ordered W<sub>0.5</sub>Mo<sub>0.5</sub>S<sub>2</sub> (space group P-3m1), Re<sub>Mo</sub>; r²SCAN+rVV10 with HSE06 band edges; unpaired-electron count n<sub>unp</sub> at a net charge of +1: 0.00; unpaired-electron count n<sub>unp</sub> at a net charge of 0: 1; unpaired-electron count n<sub>unp</sub> at a net charge of -1: 0.00
silver tantalum oxide Ag<sub>2</sub>Ta<sub>4</sub>O<sub>11</sub> (space group R-3c), Ag<sub>Ta</sub>, crystallographic site 6b, atomic coordinates (0, 0, 0); r²SCAN with HSE06 band edges (remark: further charges may be stable); unpaired-electron count n<sub>unp</sub> at a net charge of +4: 2; unpaired-electron count n<sub>unp</sub> at a net charge of -2: 0.00; unpaired-electron count n<sub>unp</sub> at a net charge of -3: 1; unpaired-electron count n<sub>unp</sub> at a net charge of -4: 0.00
anatase (titanium dioxide), Mo<sub>i</sub>; r²SCAN with HSE06 band edges (remark: further charges may be stable); unpaired-electron count n<sub>unp</sub> at a net charge of +6: 0.00; unpaired-electron count n<sub>unp</sub> at a net charge of +5: 1; unpaired-electron count n<sub>unp</sub> at a net charge of +4: 2; unpaired-electron count n<sub>unp</sub> at a net charge of +3: 1
ordered MgBr<sub>0.5</sub>Cl<sub>1.5</sub> (space group R-3m), Sc<sub>Mg</sub>, at (0.5, 0, 0) on a 9e lattice site; r²SCAN+rVV10 with HSE06 band edges; unpaired-electron count n<sub>unp</sub> at a net charge of +1: 0.00; unpaired-electron count n<sub>unp</sub> at a net charge of 0: 1